{"compound": "near-interface V_N, Si3N4 on the polar faces of Al0.25Ga0.75N", "system": "1.4 Å deep in Al0.25Ga0.75N, measured from interface 1, its cation face (0001) adjoining Si3N4", "method": "TASK", "remark": "one site in one model; one charge is only metastable; the same calculation in HSE06 missed its lab check", "trap energy ET − EV for the +2/+1 transition, with respect to the Al0.25Ga0.75N valence band [eV]": -0.02}